First-principles data

* CuBiS2 [Pm, no. 6]: r2SCAN shifted to the HSE06 gap calculated offset of the absorption onset above the band gap 0.43 eV, photon energy hν at the 10 per micron onset of direct absorption 2.02 eV, absorption coefficient at 589 nm from direct transitions 12 per μm, ideal solar conversion efficiency of a 0.5 micron thick PV cell without phonon-assisted absorption 20.1 %
* AuCuIr [P4/nmm, no. 129]: r²SCAN bulk modulus B 199 GPa